Simulation summary

Crystal & Symmetry & System & Method & Remark & Ionization energy [eV] \\
\hline
TaMoReSe6 & - & Br substituting for Se (next to 1 Mo and 2 Re) in a sheet, 1 in 18 & LDA & doubtful & 4.40 \\
Cd2SeTe & Pmc21 & (110) surface, 11.5 Å film & BLYP & - & 5.21 \\
(101)-oriented Li₆S₂Se surface & I4/mmm & 7.9 Å thick film & HSE06 & - & 5.69 \\
(010)-oriented MgPb₂SSe₂ surface & Imm2 & 11.8 Å thick film & HISS & - & 4.71 \\